First-principles data

- WF<sub>6</sub> adsorbed on Ru(0001) bearing a monolayer H overlayer in fcc hollows, coverage 0.99 per nm², intact: r2SCAN+rVV10 energy cost of deforming the surface to its adsorbed geometry 0.00 eV, deformation energy of the adsorbate 0.01 eV, E<sub>int</sub> between the deformed adsorbate and surface -0.38 eV, E<sub>ads</sub>,nl (nonlocal dispersion part of the adsorption energy) -0.27 eV
- an isolated pair of neutral Cl and Tl atoms, lowest electronic state found, relative to the separate atoms: scalar-relativistic r2SCAN (remark: not checked against measurements; lacks spin-orbit coupling, which matters here) pair potential V(r) at r = 1.6 Å 10.32 eV, pair potential V(r) at r = 1.8 Å 1.733 eV, pair potential V(r) at r = 2 Å -2.200 eV, pair potential V(r) at r = 2.2 Å -3.869 eV
- gas-phase ion-pair formation e⁻ + AlMe3(NMe3) → AlMe3⁻ + NMe3⁺ + e⁻: PBE0-D3(BJ)//ωB97X-D3(BJ) (remark: not checked against measurements) thermodynamic energy threshold E<sub>thr</sub> at 0 K 8.70 eV
- the aqueous cleavage of the Si-Si bond of SiH-Si at a corner of a ten-atom cage cut from silicon and capped with H, as on a (111) face (a cluster model of silicon) by HF2⁻, 3 further explicit waters, etchant at 1 mol/L, associative path: B3LYP-D4/C-PCM (remark: this method missed its lab check; a lower path may exist) G(top) − G(bottom) at 25 °C for the two points that set the ωB97M-V barrier 140.7 kJ/mol
- the gas-phase dissociative ionization e⁻ + nBuNH2 → CH3CH2CH2CHNH2⁺ + H + 2 e⁻, parent molecule: butylamine: PBE0-D3(BJ)//ωB97X-D3(BJ) thermodynamic energy threshold E<sub>thr</sub> at 0 K 9.25 eV
- InGaZnO<sub>4</sub> with an amorphous structure, In atom (bonded to 5 O; 3.60 Å from the defect) at an O vacancy holding two H (charge 0; as two H on metals; the missing O was bonded to 2 In, 1 Ga and 1 Zn; nearest metals Ga at 2.1 Å, In at 2.2 Å, Zn at 2.3 Å, In at 2.5 Å and Zn at 3.2 Å): HSE06 on r2SCAN geometries (remark: such values missed their lab check, which had only other elements; a learned potential made the glass) nuclear quadrupole interaction constant C_Q(¹¹⁵In) 146 MHz
- HfO<sub>2</sub> in the orthorhombic Pbcn structure, clamped to the polar phase's (011) plane at +2% biaxial strain, in its own lowest orientation: DFT-LDA (remark: not checked against measurements) total energy difference with respect to the Pca2_1 ferroelectric film 141.5 meV per formula unit
- transfer of the cyclo[C(CHCH<sub>3</sub>)CHCHCHCH] ligand from Rh(cyclo[C(CHCH<sub>3</sub>)CHCHCHCH])(chd)* to the Rh(211) surface, leaving Rh(chd)*, chd: 1,3-cyclohexadiene: rev-vdW-DF2 Rh-C bond length in the transition state (breaking bond) 2.44 Å, magnitude of the TS imaginary frequency with the slab atoms held fixed 80 cm^-1, net adsorbate charge at the transition state from Bader analysis -0.31 e, ΔE<sub>ZPE</sub>‡ for the forward reaction -0.05 eV
- cubic aluminum phosphide, vacancy on the P sublattice, charge +1, no free-carrier scattering, 1e20 defects/cm³: HSE06 (partly with r2SCAN force constants) + T-matrix and Boltzmann transport (remark: the same calculation in r2SCAN missed its lab check on dopants that give free carriers; the defect's scattering is probably a little low; a lower structure may have been missed; this charge state may not be the stable one; rough, as an atom is too loosely held to be harmonic) phonon thermal conductivity at 300 K with mean free paths limited to 20 nm by boundary scattering 10.2 W m-1 K-1, phonon thermal conductivity at 300 K with mean free paths limited to 100 nm by boundary scattering 17.8 W m-1 K-1, phonon thermal conductivity at 300 K with mean free paths limited to 1000 nm by boundary scattering 24.4 W m-1 K-1
- Ru/o-Hf<sub>0.5</sub>Zr<sub>0.5</sub>O<sub>2</sub>/Ru stack in short circuit ((111)-oriented Pca2_1 film, (0001)-oriented metal), 6 cation planes thick, ordered alloy, hcp Ru strained to fit the film, abrupt single-domain model, polarization counted from cubic fluorite, polarized from bottom to top, with one O vacancy just under cation plane 2 from the bottom (by its place in the cubic fluorite), on a site that is threefold in the bulk, one per 45 Å², neutral cell, planes counted from the interface that the polarization points away from: r2SCAN+rVV10 (remark: not checked against measurements; the defect is spread over several sites) g(E<sub>F</sub>) for cation layer 1 0.16 per eV per cation, g(E<sub>F</sub>) for cation layer 2 0.0070 per eV per cation, g(E<sub>F</sub>) for cation layer 3 0.00025 per eV per cation, g(E<sub>F</sub>) for cation layer 4 0.00038 per eV per cation, g(E<sub>F</sub>) for cation layer 5 0.0071 per eV per cation, g(E<sub>F</sub>) for cation layer 6 0.14 per eV per cation
- interstitial Au in a-Si:H with 10 at.% H, charge +1, Fermi level at mid-gap, mean over cells' lowest sites: r2SCAN meta-GGA (remark: not checked against measurements; a learned potential made the glass; the glass settled further in some cells) E<sub>sol</sub> (ref. bulk Au) -0.16 eV, solution energy relative to an isolated Au atom -3.59 eV
- 4-atom Mo cluster on α-SiO<sub>2</sub>(101) (cristobalite) with a surface F density of 4.9 nm⁻², lowest flat-lying form: r2SCAN+rVV10 (remark: the flat form isn't level) shortest Mo-Mo internuclear distance in the cluster 2.17 Å, min. distance to a surface fluorine atom 2.19 Å, net Bader charge of the cluster 1.01 e, net Hirshfeld spin moment of the cluster 0.0 μ_B, binding energy of the cluster to the surface, relative to the free cluster in the same frozen geometry (positive if bound) 1.84 eV
- elementary step CHCCH* → CHC* + CH* on NiSi(111) with mixed Ni/Si termination: rev-vdW-DF2 (remark: this method missed its lab check; the barrier may be too low, as DFT didn't follow the whole path) barrier height from the adsorbed reactant to the transition state 1.85 eV
- gaseous CrO2(OH)2, name: dihydroxodioxochromium: binary-encounter-Bethe (BEB) theory on Hartree-Fock orbitals with an ωB97M-V threshold (remark: not checked against measurements; its ionization threshold is unsure; Hartree-Fock's electronic state may differ from DFT's) σ<sub>max</sub> (total electron-impact ionization) 8.46 Å², peak position of the electron-impact ionization cross section 106 eV
- nonpolar orthorhombic Pbcn polymorph of Hf<sub>0.5</sub>Zr<sub>0.5</sub>O<sub>2</sub> at cation fractions of 6.25% Gd and 6.25% Ta, stress-free, one quasi-random Hf14Zr14Gd2Ta2O64 cell: r2SCAN+rVV10 mean net Bader charge of Gd 2.23 e, mean net Bader charge of Hf 2.73 e, mean net Bader charge of Zr 2.70 e, mean net Bader charge of Ta 3.05 e, mean net Bader charge of O -1.35 e
- 4H-silicon carbide, silicon-on-carbon antisite adjacent to magnesium substituting for silicon, 4H polytype, charge 0, C3v symmetry, local vibrational mode: the highest of 2, mostly of atoms other than the defect's Mg, 2-fold degenerate, in a phonon gap: r2SCAN meta-GGA kinetic energy fraction of the mode localized on a C neighbor at 2.24 Å from the defect Mg 0.67, kinetic energy fraction of the mode localized on a Si neighbor at 2.54 Å from the defect Mg 0.04, squared amplitude of the normalised mass-weighted eigenvector on a Si atom 2.53 Å from the defect Mg, larger of 2 such values 0.04, fraction of the mode's kinetic energy on a Si atom 2.53 Å from the defect's Mg atom (smaller fraction of 2 such atoms) 0.04